Crystal	Space group	System	Method	Remark	Magnetization M [μB per atom]	experimental value
V4IBr7	P3m1	-	HSE06+D3(BJ)	not the ground state	1.00	-
PbMoO2	C2/m	-	HSE06	-	0.00	-
RhAg5	P4/mmm	-	r²SCAN+SOC	-	0.13	-
PtMn2Ge	P4/mmm	[100] axis strained uniaxially by -3.6%	r2SCAN	-	1.96	-
LuSc3Ti2Co6	Cm	-	PBEsol	-	0.17	-
FeNb5	P4/mmm	(001) in-plane biaxial strain of +1.6%, no out-of-plane cell relaxation	HISS	-	0.02	-
VMoS2Se2	P3m1	at 3 GPa	BEEF-vdW	-	0.15	-
MoVSe3Te	P3m1	-	r²SCAN+D3(BJ)	-	0.17	-
Pt2Mn	Immm	-	SCAN	not the ground state	1.37	-
PrSeF	P4/nmm	-	HSE06	-	0.67	-
RuLaBa2O6	R-3	uniaxial strain ∥ [11-20]: +2%, transverse dimensions constant	mTASK	not the ground state	0.30	-
Zr2VS3Se3	P3m1	-	LDA+SOC	-	0.12	-
AuRh	I41/amd	lattice parameters set to RhPt values	r²SCAN+SOC	-	0.50	-
Co2La2O3S2	I4/mmm	-	PBEsol	not the ground state	0.58	-
MgTiPt2	P4/mmm	-	SCAN+rVV10	-	0.14	-
Al3Co4Si	Im-3m	-	PBEsol+SOC	-	0.17	-
L12 Co3Ti	-	-1.5% isotropic strain within the (001) plane	LDA (VWN)	-	0.00	-
L12 Pt3V	-	[001] axis strained uniaxially by +3%	r²SCAN+rVV10	-	0.33	unstrained Pt3V (Cu3Au type, Pm-3m): saturation moment per atom = 0.0253 μB (atomically ordered)
NiCo4Sc5	P4/mmm	-	HSE06	-	0.14	-
CeTeH	P63/mmc	-	MGGAC	-	0.33	-
Fe2PbO4	Fd-3m	-	PBEsol	not the ground state	1.25	-
RhFe2Ta	I4/mmm	lattice parameters set to CrFe2Rh values	LDA	-	0.00	-
GaFe2MoN	P4/mmm	-	r2SCAN	-	0.81	-
MnCo2Ga3	P4/mmm	-	HSE06	-	0.99	-
Pt4VMnTa2	Cmmm	-	MS-B86bl	-	0.46	-
TiSTe	P-6m2	-	r²SCAN+D3(BJ)	-	0.02	-
Cu2MnZrS4	Fmm2	-	BEEF-vdW	-	0.00	-
SnCrS2	R-3m	-	MVS	not the ground state	0.76	-
zinc-blende manganese telluride	-	lattice parameters set to MgTe values	r2SCAN	-	2.50	-
InVF3	Pm-3m	-	PBE0	-	0.00	-
Al2Fe7	P-3m1	at 6 GPa	PBEsol+SOC	-	1.62	-
copper iron selenide	P-4m2	lattice parameters set to MnFeSe2 values	LDA+SOC	-	0.64	-